optB86b-vdW on r2SCAN geometries gives Al migration by the vacancy mechanism in Zr in P63/mmc (on Zr's site, paired with a vacancy of Zr) (remark: not checked against measurements) a barrier to migration parallel to the (001) plane of 1.01 eV, an upper bound on the barrier to 3D long-range migration, E_m of 1.07 eV, a maximum saddle-point energy of the dopant-moving jumps, with the lowest dopant–vacancy pair as zero of 1.01 eV and a binding energy of the solute–vacancy pair (positive values mean binding) of -0.01 eV.

HISS gives the Be-vacancy pair (BeAl–VAl) in wurtzite AlN (net magnetization 1 μB (q = -1), 0 μB (q = -2)) (remark: the spin is unsure; may be a broken-symmetry spin state; the pair isn't bound at some charges; such values missed their lab check) a vertical luminescence energy for conduction-band electron capture, initial defect charge -1 of 3.01 eV, a vertical optical ionization energy, electron to the conduction band, initial charge state -2 of 4.72 eV, a classical (Franck-Condon) emission energy for radiative hole capture at charge -2 of 1.89 eV and a vertical photoionization energy for hole emission from charge state -1 of 3.61 eV.

RPBE-D3//r2SCAN+rVV10 gives atomic F adsorbed on hydroxylated anatase TiO2(001), with 4.7 terminal OH per nm² (0.78/nm² coverage) (remark: not checked against measurements; the real surface's reconstruction is left out) an adsorption energy, negative when adsorption is favourable of -1.74 eV and an energy of adsorption from half an isolated F2 molecule of -0.76 eV.

B2GP-PLYP-D3(BJ)//ωB97X-D3(BJ) gives the gas-phase ion-pair process e⁻ + GeF3(OH) → GeF3⁺ + OH⁻ + e⁻ (remark: not checked against measurements) a minimum energy thermochemically required for the reaction at 0 K of 12.77 eV.

rev-vdW-DF2 on r2SCAN+rVV10 geometries gives the reaction La-O + H2O → La-OH + H-O of one molecule with one La-O bond in amorphous LaAlO3 network (one representative bond of length 2.48 Å between the attacked La (bound to 8 O) and the departing O (bound to 4 La, at 94°, 98° and 147° to the bond)) (remark: the same calculation in r2SCAN+rVV10 missed its lab check on reaction energies; a learned potential made the glass; other bonds change too; the search is unsure in glasses with a metal; the attacked bond doesn't fully break) a net reaction energy E_rxn (reference: molecule in vacuum and empty glass matrix, negative values favorable) of -0.27 eV.

transition-state theory on HSE06-D3(BJ)//r2SCAN+rVV10 with a ωB97M-V cluster correction gives the etch step (*Si)2SnF2 + HF(g) → (*Si)SnF3 + *SiH (HF breaking the Sn-Si back bond; once the site has reacted with 1 F2; Sn in place of the reacting Si atom) on Si(100)-(2×1), with one F on each dimer atom (1.18 nm² cell) (remark: r2SCAN+rVV10 missed its lab check on barriers) a base-10 logarithm of the reaction rate in s⁻¹ per unoccupied site, starting from the gaseous reactant at 1 Torr and 25 °C of -20.4, a base-10 logarithm of the reaction rate in s⁻¹ per unoccupied site, starting from the gaseous reactant at 1 Torr and 250 °C of -10.4, a base-10 logarithm of the reaction rate in s⁻¹ per unoccupied site, starting from the gaseous reactant at 1 Torr and 600 °C of -5.0, a log₁₀[k(25 °C)/s⁻¹] for reaction from the adsorbed complex of -16.8, a log₁₀[k(250 °C)/s⁻¹] for reaction from the adsorbed complex of -4.3 and a log₁₀[k(600 °C)/s⁻¹] for reaction from the adsorbed complex of 2.4.

PBEsol on rescaled r2SCAN geometries predicts that a free-standing 0.95 nm thick (11-20) film of Ru in P63/mmc (7 atomic layers, 300 K, current along [1-100]) (remark: not checked against measurements; functionals differ widely on its moments) has a ballistic-limit G/W (chemical potential shift Δμ = -0.2 eV) of 9.32 G₀/nm, a ballistic-limit G/W (chemical potential shift Δμ = -0.1 eV) of 10.5 G₀/nm, a ballistic-limit G/W (chemical potential shift Δμ = +0.1 eV) of 9.36 G₀/nm and a ballistic-limit G/W (chemical potential shift Δμ = +0.2 eV) of 9.36 G₀/nm.

LAK on r2SCAN geometries predicts that an O atom (neighbours Ga at 1.83 Å (which has 4 O), Zn at 1.90 Å (5 O), Zn at 1.94 Å (4 O); 2.51 Å from the defect) at interstitial H (charge 0; as H on metal; nearest metals Zn at 1.7 Å, Zn at 1.9 Å, Zn at 2.9 Å, Zn at 3.0 Å and Ga at 3.1 Å) in amorphous Ga-Zn oxide (Ga:Zn = 1:2) (remark: a learned potential made the glass; this form is never the stable one in HSE06) has a s-projected atomic spin population (PAW sphere) of 0.005 electrons and a n_p↑ − n_p↓ within the atomic PAW sphere of 0.161 electrons.

r2SCAN+rVV10 gives the reaction Hf(NMe2)4 → C8H23HfN4* + H* (by C-H scission; Hf(NMe2)4 = tetrakis(dimethylamido)hafnium) at a full inhibitor layer of ethanol (bound by EtOH → C2H5O* + ½ H2; 5.4 per nm²), less one molecule per cell, on pristine Co(0001) (in-plane cell area 1.47 nm²) (remark: the reference layer relaxed to a lower form) a Bader charge of the reacting C atom at the transition state of 0.32 e and a Bader charge of the reacting H atom at the transition state of -0.19 e.

r2SCAN with HSE06 band edges predicts that a P dopant on an O site (PO) in HfSiO4 in I41/amd (remark: the host's gap may be too narrow; this method missed its lab check) has a trap level E_t − E_v (+/0) of 3.25 eV, a trap depth E_c − E_t (+/0) of 3.99 eV, a trap level E_t − E_v (0/-) of 4.08 eV and a trap depth E_c − E_t (0/-) of 3.16 eV.

RPBE on r2SCAN+rVV10 geometries gives wurtzite AlN(0001) sandwiched between short-circuited Re(0001) electrodes (8 cation planes thick, hcp Re strained to fit the film, abrupt single-domain model) (remark: the same calculation in r2SCAN+rVV10 missed its lab check; includes any change in the interface's bonding) an n-type SBH difference between polarization states (away from minus toward the electrode) of -0.27 eV.

RPBE//rev-vdW-DF2 predicts that Mo(CO)2 adsorbed on Si-terminated tetragonal MoSi2(112) (remark: the same calculation in rev-vdW-DF2 missed its lab check) has a formation energy (reference phases: Mo(s), CH4(g), H2O(g), H2(g)) of 2.71 eV.

r2SCAN-D4/SMD//B3LYP-D4 gives the breaking of the Si-O bond in a cluster model of SiO2, Si(OH)2F-OSi(OH)3, by aqueous H2O2 along a pathway that preserves the latter's O-O bond (3 additional explicit water molecules, 1 M etchant, associative mechanism) (remark: this method missed its lab check) a Gibbs free energy change from the separated reactants to the product complex at 25 °C of 33.6 kJ/mol.

ωB97M-V//ωB97X-D3(BJ) gives gaseous Mo(acac) (name: (acetylacetonato)molybdenum) (remark: a ground state's spin is unsure; spin-contaminated) an anion relaxation energy (E_relaxed − E_neutral geometry) of -0.31 eV.

r2SCAN+rVV10 predicts that MoF6 adsorbed on HfO2 (amorphous, 6.7 surface F per nm²) (in-plane cell area 1.19 nm²) (remark: includes a rearrangement of the surface; one patch of a glass that a learned potential made; the slab has a lower form) has a shortest Mo–O distance between the molecule and the surface (Mo in the molecule, O in the surface) of 1.77 Å, a shortest F–Hf distance between the molecule and the surface (F in the molecule, Hf in the surface) of 2.10 Å, a largest Mo-F bond stretch on adsorption of 15 % and a net Bader charge on the adsorbed molecule of -0.61 e.

HSE predicts that polar Pca2₁ HfO2 containing Ba on 9.38% of cation sites together with compensating O-site vacancies on 4.69% of O sites (σ = 0, Hf29Ba3O61 SQS (one configuration), monodomain, direction 1 = longest axis, direction 3 = +P defined from the fluorite structure) (remark: not checked against measurements; a more distorted form of the stress-free polar phase is lower) has a piezoelectric modulus d33 of -4.4 pm/V, a piezoelectric modulus d31 of -7.4 pm/V, a piezoelectric modulus d32 of -3.4 pm/V, a piezoelectric modulus d15 of -7.4 pm/V, a piezoelectric modulus d24 of 2.4 pm/V and a d33,f piezo coefficient of a clamped thin film (c-axis direction) of -6.91 pm/V.